| Crystal | Space group | System | Functional | Remark | Result |
|---|---|---|---|---|---|
| the reaction RuCp2* → Ru(Cp)* + (Cp)* on Ru(0001) precovered with 7.5 CO per nm² | - | 1.59 nm² cell | r2SCAN+rVV10//rev-vdW-DF2 | the same calculation in rev-vdW-DF2 missed its lab check on clean surfaces' barriers; DFT didn't follow the whole path; the clean surface's value is doubtful | ΔETS relative to the clean surface (gas-phase reference for both) -0.46 eV |
| diamond (C) | - | Sn on a lattice site neighboring B on a lattice site, charge 0, spin 1/2, about C3v symmetry, nucleus: C with 3 C at 1.50 to 1.51 Å and 1 Sn at 1.89 Å, 3.16 Å from the atom with the most spin, mean of 3 alike | r2SCAN on HSE06 geometries | - | integrated spin magnetization in the atom's Voronoi volume 0.029 electrons |
| sapphire (Al2O3) | - | interstitial Mo atom, total magnetic moment 1 μB for q = -1 and 0 μB for q = -2 | DD-r2SCAN | one charge is never the lowest (negative U); such values missed their lab check | spectral width of the emission at T = 0 K (e⁻ capture, initial q = -1) 0.70 eV; emission bandwidth at 0 K for hole capture by a center of charge -2 0.70 eV |
| wurtzite AlN | - | Hf-for-Al substitution neighboring a Be-for-Al substitution, charge -1, spin 1/2, about C1 symmetry, nucleus: Al with 4 N at 1.87 to 1.90 Å, 5.41 Å from the atom with the most spin | DD-PBE0 on HSE06 geometries | the isotropic part lacks core polarization | isotropic ²⁷Al HFCC 20.1 MHz; axial part b of the aluminum-27 hyperfine interaction (A∥ = A_iso + 2b) 0.95 MHz |
| trigonal NTa2 | No. 162 | one Ar atom captured by the Ta monovacancy, 4 N and 5 Ta around the argon atom | DFT (r2SCAN) | - | net Bader charge of argon -0.22 e; Bader atomic volume of argon 14.8 Å^3 |
| stibnite S3Sb2 | No. 62 | As-for-S substitution, Wyckoff position 4c, coordinated by 3 Sb at an average distance of 2.72 Å | r2SCAN+rVV10 | - | arsenic Bader net charge at a total defect charge of +5 0.82 e; arsenic Bader net charge at a total defect charge of -1 -0.62 e |
| the aqueous oxidation of the Si-H bond of SiH(GeH3)2-H (a cluster model of SiGe) by H2O2 with HF | - | 3 further explicit waters, etchant at 1 mol/L, its parts already together, multistep oxidation | ωB97M-V/SMD//B3LYP-D4 | this method missed its lab check; the change with temperature is unreliable | Gibbs energy of activation at 80 °C taken as the largest increase from the reactants or any preceding minimum 154.5 kJ/mol; lg(k/s⁻¹) per bond from Eyring theory at 80 °C and c(preassociated etchant) = 1 mol/L -10.0 |
| amorphous In-Ga-Zn oxide (In:Ga:Zn = 1:2:1) | - | Ga atom (with a share of the trapped electrons; neighbours O at 1.90, 1.98 and 2.07 Å; nearest metal Zn at 2.58 Å; 1.57 Å from the defect) at an O vacancy holding one H (charge -1; as H on metal; the missing O was bonded to 1 In, 1 Ga and 1 Zn; nearest metals Ga at 1.6 Å, Zn at 1.7 Å, In at 2.5 Å, Zn at 3.2 Å and Ga at 3.2 Å) | DFT (r2SCAN) | such values missed their lab check; a learned potential made the glass; metals trap two of the electrons, and in HSE06 such forms are almost never as stable as charge +1 | quadrupole interaction constant C_Q of the ⁷¹Ga nucleus -33.2 MHz; EFG asymmetry parameter η 0.62 |
| Ta_Ni in a-Ni50Ta50 | - | averaged over the different sites | RPBE on r2SCAN geometries | not checked against measurements; a learned potential made the glass; only 2 sites gave a value; sites were chosen for an easy hop of the host's atom | E_bind to an adjacent Ni vacancy (> 0 for attraction) 0.19 eV |
| H-terminated Si(110) (apart from the reaction site) | - | band of the Ge-Cl stretch of Cl bonded to Ge (one mode per cell) at the reacting site before the step Cl* + H* → HCl(g) (at two top atoms that face each other across a trough (Ge-Cl and Ge-H)), cell area 1.3 nm² | DFT (PBEsol) | not checked against measurements | IIR per cell (E ⊥ surface) 9.4 km/mol |
| single Co atom adsorbed at the B step edge (triangular microfacet) of Pd(111) | - | - | RPBE | the same calculation in r2SCAN+rVV10 missed its lab check on barriers; the adatom is metastable, as it's lower once it enters or rearranges the surface; the slab's magnetism may be an artefact | hop barrier on the terrace at the top of the step 0.131 eV; step-edge diffusion barrier (hopping along the step's foot) 0.257 eV; step-descent barrier by hopping, from the upper step edge 0.579 eV; ES barrier for descent by hopping, E_saddle(step) − E_saddle(terrace) 0.467 eV; step-descent barrier by exchange, from the upper step edge 0.102 eV; EES (exchange), descent saddle relative to terrace saddle -0.010 eV |
| a free-standing (-111) film of 6 cation layers cut from monoclinic (P21/c) ZrO2 | - | bare, doped with 1 Mg for Zr and 1 O vacancy per 44 Å² cell, dopants in the middle layers | r2SCAN+rVV10 | not checked against measurements | mean change on doping in the bond vectors of cation layer 1, counted from the surface, mean of both faces 0.06 angstrom; mean change on doping in the bond vectors of cation layer 2, counted from the surface, mean of both faces 0.09 angstrom; mean change on doping in the bond vectors of cation layer 3, counted from the surface, mean of both faces 0.24 angstrom |
| aqueous OH⁻ cleavage of the Si-Sb bond of the SiF3-SbH2 cluster, a model of antimony-doped silicon | - | associative attack at 1 molar etchant, with 3 more water molecules included explicitly | ωB97M-V/SMD//B3LYP-D4 | this method missed its lab check | ΔG(separated reactants → reactant complex) at 25 °C 34.6 kJ/mol; relative free energy ΔG of the adduct IM1 at 25 °C (separated reactants taken as zero) -64.4 kJ/mol; G(TS2) − G(separated reactants) for the Si–Sb bond-breaking step at 25 °C -33.9 kJ/mol; Gibbs free energy of the second intermediate (bond cleaved, new group on the central atom) relative to the separated reactants at 25 °C -53.7 kJ/mol; relative Gibbs energy of IM3 at 25 °C (bond broken, new group bound to the center, separated reactants = 0) -36.3 kJ/mol; relative Gibbs energy of TS4 (hydrogen transfer, 25 °C, separated reactants taken as zero) -25.6 kJ/mol |
| one H atom on free-standing monolayer h-BN with a six-atom hole (one ring) whose 6 rim atoms each carry one H | - | at the top of the permeation barrier | HSE06-D3(BJ) on r2SCAN+rVV10 geometries | a lower path may be missing; changing places with one of the sheet's atoms may be far easier; changing places with one of the sheet's atoms is probably far easier | M_tot (spin) 1 Bohr magnetons; calculated Eg at Γ (72-atom periodic sheet) 3.79 eV |
| rutile O2Sn | No. 136 | Os-for-Sn substitution, total magnetic moment 0 μB for q = +2 and 1 μB for q = +1, metastable configuration at q = +1 | HSE06 + one-dimensional multiphonon theory | a lower electronic state was found; other routes probably dominate; such values missed their lab check badly, and real capture can be far faster | hole-capture cross section of the +1 charge state at 300 K, direct multiphonon process 6.5e-24 cm²; hole-capture cross section of the +1 charge state at 450 K, direct multiphonon process 2.2e-23 cm²; direct multiphonon hole capture coefficient at 300 K for the defect in charge state +1 6.5e-17 cm³/s; thermal activation energy of σp near 300 K, hole capture by the defect in charge state +1 0.08 eV |
| HF-induced splitting of GeH2F-SiH3 (SiGe model cluster) at its Ge–Si bond under aqueous conditions | - | extra explicit H2O: 3, etchant: 1 mol/L, pathway: direct, no adduct | r2SCAN-D4/SMD//B3LYP-D4 | this method missed its lab check; the change with temperature is unreliable; ωB97M-V's barriers for Ge and SiGe are far above those from measured etch rates | log10(k_Eyring/s⁻¹) per bond at 80 °C with 1 mol/L etchant -10.8 |
| clean Mo(100) surface after uptake of 5.1 Br atoms/nm² | - | 0.79 nm² surface cell | r2SCAN+rVV10 | r2SCAN+rVV10's magnetism here may be an artefact | back-bond scission count per cell 0 |
| HF-assisted H2O2 oxidation of the Si–H bond in Si(SiH3)F2-H in water (Si cluster model) | - | 3 extra explicit H2O, preassociated etchant at 1 mol/L, multistep oxidation | DLPNO-CCSD(T)/CBS//B3LYP-D4 plus ωB97M-V/SMD solvation | this method missed its lab check; in ωB97M-V/SMD it lies below a neighboring minimum, so is no barrier from that side | G_rel of the Si–O bond-forming, H-transfer transition state TS1 (25 °C, zero at separated reactants) 45.0 kJ/mol |
| cubic Y2O3 | Ia-3 | Ge on Y's site next to interstitial O, charge 0, spin 1/2, on the Y site with 6 O at a mean 2.28 Å, about C1 symmetry, nucleus: O with 4 Y at 2.23 to 2.42 Å and 1 O at 2.53 Å, 2.53 Å from the atom with the most spin | hybrid DFT (HSE06) | this charge is never the stable one | Fermi contact hyperfine coupling a_iso of ¹⁷O -17.6 MHz; ¹⁷O anisotropic HFCC A_aniso (A∥ = A_iso + 2A_aniso) -9.65 MHz; ¹⁷O NQCC -1.02 MHz; EFG asymmetry parameter η 0.69; integrated spin magnetization in the atom's Voronoi volume 0.053 electrons; l = 0 projected spin population in the atom's PAW sphere 0.003 electrons |
| Si-doped MgZnO2 (Pmc2₁), 12.5% Si_Mg, 2.6×10²¹ cm⁻³ | - | atomically ordered alloy, neutral dopants on a regular lattice, r2SCAN cell of the dopant-free crystal | DFT (r2SCAN) | not checked against measurements | spin-orbit correction to the Fermi energy measured from the conduction band minimum of the undoped host with rigid bands at the same electron density 0.000 eV |
| InGaZnO4 with an amorphous structure | - | Ga atom (with a share of the trapped electrons; neighbours O at 1.85, 1.93 and 1.94 Å; nearest metal Zn at 2.40 Å; 1.7 Å from the defect) at an O vacancy holding one H (charge -1; as H on metal; the missing O was bonded to 1 In, 1 Ga and 1 Zn; nearest metals Ga at 1.7 Å, Zn at 1.7 Å, In at 2.4 Å, Ga at 2.6 Å and In at 2.9 Å) | DFT (r2SCAN) | not checked against measurements; a learned potential made the glass; it may ionize in a larger cell; metals trap two of the electrons, and in HSE06 such forms are almost never as stable as charge +1; without the cell's charged background, about 0.2 eV higher per unit of positive charge; with the core hole its sign may differ | Ga 1s binding energy shift in the initial-state approximation, relative to the Ga mean in the pristine film -0.53 eV; Ga 1s binding energy shift without final-state effects, relative to the same atom in the absence of the defect -0.35 eV |
| zinc-blende InP | - | As-for-In substitution, total magnetic moment 1 μB for q = +1 and 0 μB for q = 0 | HISS + one-dimensional multiphonon theory with HSE06 coupling | from an extrapolated curve; such values missed their lab check badly, and real capture can be far faster | electron capture cross section by direct multiphonon emission at 300 K for the defect in charge state +1 1.9e-15 cm² |
| vacancy of Mo beside O on Se's site in free-standing monolayer 2H-MoSe2 | - | - | hybrid DFT (HSE06) | a charge is only barely stable; such values missed their lab check | (+1/0) donor level above the valence band 0.14 eV; (+1/0) donor level below the conduction band 1.83 eV; vacuum-referenced (+1/0) charge transition level -5.58 eV; (−1/−2) double acceptor level above the valence band 1.93 eV; (−1/−2) double acceptor level below the conduction band 0.04 eV; vacuum-referenced (-1/-2) charge transition level -3.79 eV |
| monoclinic ZrO2 | P21/c | Ge on Zr's site next to interstitial F, charge 0, spin 1/2, about C1 symmetry, nucleus: Zr with 8 O at 2.05 to 2.38 Å, 2.23 Å from the atom with the most spin | r2SCAN on HSE06 geometries | a lower, rearranged state exists; the isotropic part is numerically unsure by about 3 MHz; the isotropic part lacks core polarization; in a test radical the isotropic part was over 25% off the all-electron value | isotropic hyperfine parameter a for zirconium-91 12.1 MHz |